DFT results

compound & space group & case & theory & remark & result \\
\hline
α-zirconium & P63/mmc & ε_biax = +1.5% in the (10-10) plane & PET-OMat-S (machine-learned potential) & without LO-TO splitting & highest zone-center phonon 118 cm-1 \\
CoPtNi & Imm2 & -2% biaxial strain in the (001) plane & GGA-PBE & - & lattice constant a 2.600 Å; lattice constant b 3.558 Å; lattice constant c 8.019 Å; density 14.00 g/cm³; mean distance to the nearest neighbour 2.541 Å; shortest distance from Pt to its first shell of neighbours 2.600 Å \\
In2CTe & R3m & - & GGA-PBEsol & - & lattice constant a 3.947 Å; lattice constant c 21.68 Å; density 6.287 g/cm³; mean distance to the nearest neighbour 2.362 Å; shortest distance from In to its first shell of neighbours 2.173 Å; longest distance from In to its first shell of neighbours 2.304 Å \\
Al6CuNi3Co2 & Cm & -3% axial strain in the [001] direction & GGA-PBE & - & lattice constant a 12.02 Å; lattice constant b 4.151 Å; lattice constant c 6.862 Å; density 5.997 g/cm³; mean distance to the nearest neighbour 2.441 Å; shortest distance from Cu to its first shell of neighbours 2.460 Å \\
CuNi2Mn & Cmmm & - & DFT-LDA & - & magnetic moment 0.00 μB/atom \\
WMoSi4 & Cmmm & +3% biaxial strain in the (100) plane, other dimensions held & DFT-LDA & without LO-TO splitting & highest zone-center phonon 399 cm-1 \\
CaZn3O4 & Amm2 & - & GGA-PBEsol & - & volume 13.6 Å³/atom \\
Mg4SiGe & P4/mmm & -3% axial strain in the [100] direction & GGA-PBE & - & lattice constant c 6.415 Å; density 2.571 g/cm³; mean distance to the nearest neighbour 2.724 Å; shortest distance from Ge to its first shell of neighbours 2.730 Å; longest distance from Ge to its first shell of neighbours 2.780 Å; mean transverse strain 0.596 % \\
ScInN2 & P4/mmm & +1% uniaxial strain along [001] & SevenNet-0 (machine-learned potential) & - & volume 12.3 Å³/atom \\
ZrHf2S6 & C2/m & ε_biax = +0.5% in the (001) plane & PBE+D3(BJ) & - & hole mass (harmonic mean over directions) 0.659 m_e; energy relative to the unstrained cell 0.501 meV/atom; mean in-plane stress, positive in tension 0.822 GPa \\
KPb2PCl2 & P-6m2 & - & r²SCAN & - & formation energy -1.07 eV/atom \\
Al2AsBi & P3m1 & - & DFT-LDA & - & elastic constant C44 22.51 GPa; Poisson's ratio (Hill average) 0.292; longitudinal speed of sound in a polycrystal 4.194 km/s; transverse speed of sound in a polycrystal 2.274 km/s; elastic Debye temperature 253.0 K \\
SnSi7C8 & P3m1 & - & PET-OMat-S (machine-learned potential) & without LO-TO splitting & highest zone-center phonon 895 cm-1 \\
Mo4TaTi & Amm2 & - & PET-OMat-S (machine-learned potential) & - & bulk modulus 212 GPa \\
InNiPt2 & C2/m & - & DFT-LDA & - & density of states within about 0.2 eV of the Fermi level 0.722 states/eV per atom; mean Fermi velocity 4.128 10⁵ m/s \\
HfRuN2 & P-6m2 & - & GGA-PBEsol & - & density of states within about 0.2 eV of the Fermi level 0.665 states/eV per atom \\
SnGeO4 & F-43m & - & MS2 & - & electron effective mass 0.27 m_e \\
NiCoSi4 & P4/mmm & - & GGA-PBE & - & volume 13.0 Å³/atom \\
TiSnO4 & C2 & - & GGA-PBEsol & - & computed smallest direct gap 2.356 eV \\
Ti3HfSe6S2 & - & nanosheet & DFT-LDA & doubtful & work function 5.62 eV \\
AlB4N3P2 & Cm & - & rev-vdW-DF2 & - & hole mass (harmonic mean over directions) 0.505 m_e \\
TaVSe5 & Pm & - & GW (G₀W₀@PBE) & - & computed smallest direct gap 1.082 eV \\
Sn2VTiS8 & C2/m & - & DFT-LDA & - & magnetic moment 0.09 μB/atom \\
Co3Ir & Cmmm & - & GGA-PBE & - & formation energy 0.04 eV/atom \\